Calculated properties

According to r2SCAN-D4/SMD//B3LYP-D4 with no outer waters, the aqueous conversion of [MoO(C6H4O2)(OH)(H2O)] (distorted trigonal bipyramidal, doublet, ligand bound by 2 phenolic O) to [MoO(C6H4O2)(OH)(H2O)2] (octahedral, doublet, ligand bound by 2 phenolic O) (balanced by liquid water; ligand, in any protonation state: catecholate) (remark: not checked against measurements) has a standard Gibbs energy change at 25 °C of 3.1 kJ/mol.

At the DFT (r2SCAN) level, a Zn atom (bonded to 4 O; 2.87 Å from the defect) at an O vacancy (charge +2; the missing O was bonded to 2 Ga and 2 Zn; nearest metals Ga at 2.0 Å, Zn at 2.4 Å, Ga at 2.8 Å, Zn at 2.9 Å and Zn at 3.3 Å) in In-Ga-Zn oxide (amorphous, 1:4:1 metal atomic ratio) (remark: not checked against measurements; a learned potential made the glass; without the cell's charged background, about 0.2 eV higher per unit of positive charge; with the core hole its sign may differ) shows an initial-state Zn 1s binding-energy shift (relative to its element's mean in the defect-free film) of -0.05 eV and an initial-state Zn 1s binding-energy shift (relative to the same atom without the defect) of -0.27 eV.

At the r2SCAN+rVV10//rev-vdW-DF2 level, the elementary step Si$_{2}$H$_{6}$* → SiH$_{3}$SiH$_{2}$* + H* on CoSi$_{2}$(111) (Si termination) with PF$_{3}$ pre-adsorbed at 1.8 per nm² (simulation cell of 1.12 nm² in the surface plane) (remark: the same calculation in rev-vdW-DF2 missed its lab check on clean surfaces' barriers; an adsorbed state may be short-lived; the barrier may be far too high, as the top wasn't joined to the reactant; no saddle, as the path falls straight to the products) shows an energy of the proposed path's top above the separately adsorbed products of 1.43 eV.

According to r2SCAN on r2SCAN+rVV10 geometries, an F atom (bonded to Ti, and to Ti of the surface; one of 2 alike) of intact adsorbed TiF4 on bare (001) surface of C54-TiSi$_{2}$ (θ = 0.64 nm⁻²) (remark: the thin slab distorts; the surface is metastable, as it has a lower form) has a Bader charge of F (ground state) of -0.74 e, a Bader charge of F (with the core hole, counting its charge) of -0.04 e and an adsorbate's gain of Bader electrons with the core hole (which overstates the charge transfer) of 0.53.